Calculated properties

* β-Si3N4 (0001) surface with NH2 and NH densities of 6.0 and 6.0 nm⁻², respectively, reaction N-H* + Zr(NEtMe)4 → N-Zr(NEtMe)3* + HNEtMe (first ligand exchange), lateral cell area of 1.50 nm²: transition-state theory on HSE06-D3(BJ)//r2SCAN+rVV10 (remark: r2SCAN+rVV10 missed its lab check on barriers) log10 of the rate constant of crossing the barrier in s⁻¹ (from the adsorbed state, 100 °C) 3.4, log10 of the rate constant of crossing the barrier in s⁻¹ (from the adsorbed state, 200 °C) 5.3, log10 of the rate constant of crossing the barrier in s⁻¹ (from the adsorbed state, 300 °C) 6.6, log10 of the rate constant of crossing the barrier in s⁻¹ (from the adsorbed state, 400 °C) 7.5
* Cl-terminated Si0.5Ge0.5(100)-(2×1) surface with one Cl per dimer atom, etch step (*Ge)GeCl3 + Cl(g) → *Ge• + GeCl4(g) (Cl• breaking the last Ge-Ge back bond; once the site has reacted with 2 Cl2), initial bond lengths of one Ge at the site: Ge–Cl 2.17, 2.17 and 2.18 Å, Ge–Ge 2.57 Å, 1.22 nm² surface cell: transition-state theory on HSE06-D3(BJ)//r2SCAN+rVV10 (remark: this method missed its lab check on barriers; a lower path may exist; includes the strain of a crowded layer; one random arrangement of the alloy; semilocal DFT tends to lower or remove radicals' barriers) log10 of the rate constant of crossing the barrier in s⁻¹ (from the adsorbed state, 25 °C) 4.4, log10 of the rate constant of crossing the barrier in s⁻¹ (from the adsorbed state, 250 °C) 7.8, log10 of the rate constant of crossing the barrier in s⁻¹ (from the adsorbed state, 600 °C) 9.6
* α-cristobalite SiO2(101) with a single-silanol surface concentration of 4.9 × 10¹⁴ cm⁻², reaction O-AlMe2* + OH → O-AlMe(OH)* + Me (ligand's substitution by a radical; following O-H* + AlMe3 → O-AlMe2* + CH4; the grafted Al is bonded to one O and one OH of the surface), lateral cell size 1.63 nm²: transition-state theory on rev-vdW-DF2//r2SCAN+rVV10 (remark: not checked against measurements; an electron probably moves on adsorption; the surface has already gained unpaired spins) log10 of the rate constant of crossing the barrier in s⁻¹ (from the adsorbed state, 100 °C) 11.7, log10 of the rate constant of crossing the barrier in s⁻¹ (from the adsorbed state, 200 °C) 12.1
* Si(111), with one H on each top Si atom, etch step (*Si)Si(OH)3 + H2O(g) + H2O(g) → *SiH + H2O(g) + Si(OH)4(g) (H2O breaking the last Si-Si back bond, with a second H2O as the proton's relay; once the site has reacted with 2 H2O), 1.15 nm² cell: transition-state theory on r2SCAN+rVV10 (remark: this method missed its lab check on barriers) log10 of the rate constant of crossing the barrier in s⁻¹ (from an intermediate, 25 °C) -10.3, log10 of the rate constant of crossing the barrier in s⁻¹ (from an intermediate, 250 °C) -1.3, log10 of the rate constant of crossing the barrier in s⁻¹ (from an intermediate, 600 °C) 3.5
* 4H-SiC(000-1) with single-bilayer steps and hydrogen passivation everywhere but the reaction site, reaction CH3* + H* → CH2* + H2(g) (elimination from an adsorbed fragment; the group's H leaves with the other site's H, and its C atom bonds to that site) at an atom of a step's edge and the lower terrace's nearest (Si-CH3 and C-H), lateral cell area of 2.62 nm²: transition-state theory on RPBE//r2SCAN+rVV10 (remark: not checked against measurements) log10 of the rate constant of crossing the barrier in s⁻¹ (1100 °C) -0.6, log10 of the rate constant of crossing the barrier in s⁻¹ (1350 °C) 1.9, log10 of the rate constant of crossing the barrier in s⁻¹ (1600 °C) 3.7
* pristine Mo(110) surface, reaction OMe* → O* + CH3* (ligand's decomposition on a metal; following MeOH → OMe* + H), lateral cell area of 1.12 nm²: transition-state theory on r2SCAN+rVV10 (remark: a structure isn't fully relaxed) log10 of the rate constant of crossing the barrier in s⁻¹ (100 °C) -2.6, log10 of the rate constant of crossing the barrier in s⁻¹ (200 °C) 0.8, log10 of the rate constant of crossing the barrier in s⁻¹ (300 °C) 3.0, log10 of the rate constant of crossing the barrier in s⁻¹ (400 °C) 4.6